DFT results

crystal  symmetry  system  theory  remark  result
α-In$_2$Se$_3$-type In$_2$S$_3$ bilayer with AcBbA BcCaB stacking and the fourfold-coordinated cations of both layers next to the interface  -  biaxially strained by -4%, stacking written from the bottom layer up, anion sites capitalized  LDA  not checked against measurements; a layer's own planes slip at some shifts, so it may keep its form only by symmetry  valence band maximum relative to the vacuum above -6.859 eV; conduction band minimum relative to the vacuum above -5.998 eV
Si$_3$N$_4$/GaN(1$\bar{1}$00) interface with a nearby nitrogen vacancy  -  0.5 angstroms inside the GaN from interface 2, at a site with 3 Ga and 1 Si bonds  r2SCAN  one site in one model; a metastable level in HSE06; includes a wider rearrangement of the stack; involves a charge at which the stack's own anions bond to each other; not converged with the cell's size; the same calculation in HSE06 missed its lab check  transition level above valence band of GaN (+3/+2) 1.16 eV
α-cristobalite SiO2(101) with 4.9 single silanols per nm²  -  etch step (*NH)2(*O)SiF + HF(g) + H2O(g) → (*NH)2SiF2 + *OH + H2O(g) (HF breaking the Si-O back bond, with H2O as the proton's relay; NH in place of two of the site's O neighbours), 1.63 nm² cell  r²SCAN+rVV10  -  zero-point correction to the activation barrier (from the adsorbed state) 0.00 eV; zero-point correction to the transition-state energy (relative to the separated reactants) 0.19 eV; zero-point correction to the co-adsorption energy of both molecules before reaction 0.18 eV; zero-point correction to the reaction energy (from the separated reactants to the separated products) 0.09 eV
monoclinic hafnium oxide  P2$_1$/c  vacancy–H defect pair (V$_{O}$–H$_{i}$), 3-coordinate O site, mean O–Hf bond length 2.08 Å, spin-only moments 0 μB (charge +1) and 1 μB (charge 0)  HSE06  one charge is never the lowest (negative U); from an extrapolated curve; such barriers missed their lab check, and real ones can be far lower  classical capture barrier from the configuration-coordinate curves (electron capture at charge +1) 0.04 eV; Marcus capture barrier (electron capture at charge +1) 0.05 eV